DFT results

We ran PBEsol on Ge3Si3N8 (Pm) (-0.75% uniaxial strain along [100]) and found that its average electron effective mass is 0.36 m_e.
When ScBiO2S (I4mm) is calculated with MACE-MPA-0 (machine-learned potential), the wavenumber of the lowest-lying optical phonon at the Brillouin zone centre (negative if imaginary) is 33.61 cm-1.
When CdHgSSe (R3m) (-2% biaxial strain in the (0001) plane) is calculated with SCAN (remark: doubtful: so small a gap may close between the k-points), the computed VBM–CBM gap is 0.1 eV.
When LiBiBr4 (C2/m) is calculated with MACE-MPA-0+D3(BJ) (machine-learned potential), the wavenumber of the lowest-lying optical phonon at the Brillouin zone centre (negative if imaginary) is 44.73 cm-1.
When TaGeSi (I4mm) is calculated with SCAN (remark: doubtful: it includes the strain energy of another functional's geometry), the formation energy from the elements is -0.2 eV/atom.
When Li2TaNbO6 (R3) (-4.5% uniaxial strain along [11-20]) is calculated with r²SCAN, the computed VBM–CBM gap is 3.8 eV.
When FeOF (Pmn21) (-3.6% biaxial strain in the (001) plane) is calculated with r²SCAN, the first-shell O bond distance (max.) is 1.891 Å and the strain component in the direction normal to (001) is 4.535 %.
We ran LDA on Ga2AlAs3 (I-4m2) and found that its average electron effective mass is 0.06 m_e.